First-principles data

rammelsbergite (nickel diarsenide) (Pnnm), (010) face, 14.4 Å thick film
functional: MACE-MPA-0 (machine-learned potential)
γ_surf: 0.71 J/m²